SrLiSb (space group P-6m2) | PET-OMat-S (machine-learned potential) | formation enthalpy: -0.86 eV/atom
HfNiP (space group P-6m2) | MACE-MPA-0 (machine-learned potential) | formation enthalpy: -1.09 eV/atom